DFT results

α-quartz SiO2(0001) at an F density of 9.7 per nm², etch step (*O)2SiF2 + Cl2(g) → (*O)SiClF2 + *OCl (Cl2 breaking the Si-O back bond), 1.44 nm² cell by ωB97M-V//r2SCAN+rVV10 (remark: not checked against measurements) -> adsorption energy before reaction (negative if bound) -0.20 eV, reaction energy (from the separated reactants to the product) 1.86 eV, reaction energy (from the separated reactants to the product, at the best site found) 1.75 eV
hydroxylated monoclinic HfO2(-111), with 2.3 terminal OH and 2.3 bridging OH per nm², reaction O-H* + HfCl4 → O-HfCl3* + HCl (first ligand exchange), 1.31 nm² cell by ωB97M-V//r2SCAN+rVV10 (remark: not checked against measurements; other bonds change too) -> adsorption energy before reaction (negative if bound) -3.18 eV
Si(100)-(2×1), with one H on each dimer atom, etch step (*Si)2(*SiH)Si(NH2) + HCl(g) → (*Si)2SiCl(NH2) + *SiH2 (HCl breaking the Si-Si dimer bond), 1.18 nm² cell by HSE06-D3(BJ)//r2SCAN+rVV10 (remark: not checked against measurements; a proton is already shared or passed in the adsorbed state) -> adsorption energy before reaction (negative if bound) -0.68 eV
clean Al(111), reaction CCTBA → CO* + C11H10Co2O5* (dissociative adsorption), 1.10 nm² cell by RPBE//r2SCAN+rVV10 (remark: not checked against measurements; a more strongly bound state lies off this path) -> adsorption energy before reaction (negative if bound) 0.25 eV
β-Si3N4(0001) surface with 6.0 Si-H and 6.0 NH groups per nm², etch step (*N)2(*NH)SiH + H2O(g) → (*N)2SiH(OH)···*NH2 (H2O adding across the Si-N back bond (to *NH)), 1.50 nm² cell by r2SCAN+rVV10 (remark: not checked against measurements) -> adsorption energy before reaction (negative if bound) -0.42 eV, reaction energy (from the separated reactants to the product) 0.52 eV
bare AlN(10-10) facet, reaction TiCl4 → TiCl3* + Cl* (dissociative adsorption), 0.93 nm² cell by rev-vdW-DF2//r2SCAN+rVV10 (remark: not checked against measurements; other bonds change too; that state lies past the path's highest saddle) -> adsorption energy before reaction (negative if bound) -3.45 eV
H-terminated Si0.5Ge0.5(100)-(2×1) with one H per dimer atom, reaction Si-H* + MgCp2 → Si-Mg(C5H5)* + CpH (ligand exchange on a hydrogen-ended surface), 1.22 nm² cell by ωB97M-V//r2SCAN+rVV10 (remark: not checked against measurements; one random arrangement of the alloy) -> adsorption energy before reaction (negative if bound) -0.60 eV, reaction energy (from the separated reactants to the separated products) 0.62 eV, reaction energy (from the separated reactants to the adsorbed products, before desorption) 0.18 eV, desorption energy of the gaseous product 0.44 eV
H-passivated Ge(100)-(2×1), each dimer atom bonded to one H, reaction Ge-H* + AlCl3 → Ge-Cl* + AlHCl2 (ligand's swap with surface hydrogen), 1.28 nm² cell by rev-vdW-DF2//r2SCAN+rVV10 (remark: not checked against measurements) -> adsorption energy before reaction (negative if bound) -0.79 eV, reaction energy (from the separated reactants to the separated products) 0.59 eV, reaction energy (from the separated reactants to the adsorbed products, before desorption) -0.34 eV, desorption energy of the gaseous product 0.93 eV
pristine amorphous Al2O3 surface, ligand transfer O* + NbCl5 → O-NbCl4* + Cl*, which hands Cl to a top Al atom (originally bonded to 3 O), 1.11 nm² cell by rev-vdW-DF2//r2SCAN+rVV10 (remark: not checked against measurements; a ligand has nearly transferred in the adsorbed state; one patch of a glass that a learned potential made) -> adsorption energy before reaction (negative if bound) -2.46 eV
InP (110) surface, otherwise clean, reaction AsH2C(CH3)3(g) + CH3* → AsHC(CH3)3* + CH4(g) (exchange with a surface group; the molecule's H atom bonds to the surface group's C atom, and the rest of the molecule stays on the surface) at a surface In atom, a neighbouring P bears H, 1.47 nm² cell by HSE06-D3(BJ)//r2SCAN+rVV10 (remark: not checked against measurements) -> adsorption energy before reaction (negative if bound) -1.32 eV, reaction energy (from the separated reactants to the separated products) -1.28 eV, reaction energy (from the separated reactants to the adsorbed products, before desorption) -1.56 eV, desorption energy of the gaseous product 0.28 eV
adsorbate-free β-Ga2O3(010), etch step Cl2(g) → Cl (on 1 O) + Cl (on 2 Ga), with the surface's O-Ga formed (Cl2 breaking its Cl-Cl bond), 1.37 nm² cell by HSE06-D3(BJ)//r2SCAN+rVV10 (remark: not checked against measurements; the surface is metastable, as it has a lower form) -> adsorption energy before reaction (negative if bound) -0.69 eV, reaction energy (from the separated reactants to the product) -1.61 eV
adsorbate-free AlSb(110), reaction PH2C(CH3)3(g) → PHC(CH3)3* + H* (dissociative adsorption; PHC(CH3)3 goes to the Al atom and H to the Sb atom) at two bonded surface atoms (bare Al and bare Sb), 1.61 nm² cell by r2SCAN+rVV10 (remark: not checked against measurements) -> adsorption energy before reaction (negative if bound) -1.38 eV, reaction energy (from the separated reactants to the product) -0.41 eV
(110) facet of MgF2, ligand transfer F* + SiCl3(CH3) → Cl* + SiFCl2(CH3), which hands Cl to a top Mg atom (originally bonded to 5 F), 1.58 nm² cell by RPBE//r2SCAN+rVV10 (remark: not checked against measurements) -> adsorption energy before reaction (negative if bound) 0.06 eV, reaction energy (from the separated reactants to the adsorbed products, before desorption) 0.63 eV
(10-10) face of GaN with all outermost Ga singly NH2-terminated and all outermost N singly H-terminated, reaction NH2* + MeOH → OMe* + NH3 (surface group's replacement), 0.99 nm² cell by r2SCAN+rVV10 (remark: not checked against measurements) -> adsorption energy before reaction (negative if bound) -0.69 eV, reaction energy (from the separated reactants to the separated products) -0.47 eV, reaction energy (from the separated reactants to the adsorbed products, before desorption) -0.71 eV, desorption energy of the gaseous product 0.24 eV
InF3(01-12), ligand transfer F* + TiCl4 → Cl* + TiFCl3, which hands Cl to a top In atom (originally bonded to 6 F; already with 2 Cl in place of as many F), 1.17 nm² cell by r2SCAN+rVV10 (remark: not checked against measurements) -> adsorption energy before reaction (negative if bound) -1.97 eV
bixbyite In2O3(111) ALD starting surface with 3.4 bridging hydroxyls (OH) per nm², reaction OH* + AcOH → OAc* + H2O (surface group's replacement), 1.78 nm² cell by RPBE//r2SCAN+rVV10 (remark: not checked against measurements; a more strongly bound state lies off this path) -> adsorption energy before reaction (negative if bound) -0.11 eV
hydroxylated rutile SnO2(110), with 4.7 terminal OH and 4.7 bridging OH per nm², reaction O-H* + SnMe(NMe2)3 → O-SnMe(NMe2)2* + HNMe2 (first ligand exchange), 1.29 nm² cell by r2SCAN+rVV10 (remark: not checked against measurements; sensitive to the slab's thickness) -> adsorption energy before reaction (negative if bound) -1.08 eV, reaction energy (from the separated reactants to the separated products) -1.15 eV, reaction energy (from the separated reactants to the separated products, at the best site found) -1.31 eV, reaction energy (from the separated reactants to the adsorbed products, before desorption) -1.81 eV, desorption energy of the gaseous product 0.66 eV
InN(000-1):H, reaction Ga(CH3)3(g) + H* → Ga(CH3)2* + CH4(g) (exchange with a surface group; the molecule's C atom bonds to the surface group's H atom, and the rest of the molecule stays on the surface) at a surface N atom, H on three top atoms in four, 1.30 nm² cell by HSE06-D3(BJ)//r2SCAN+rVV10 (remark: not checked against measurements) -> adsorption energy before reaction (negative if bound) -2.02 eV, reaction energy (from the separated reactants to the separated products) -0.84 eV, reaction energy (from the separated reactants to the adsorbed products, before desorption) -1.09 eV, desorption energy of the gaseous product 0.24 eV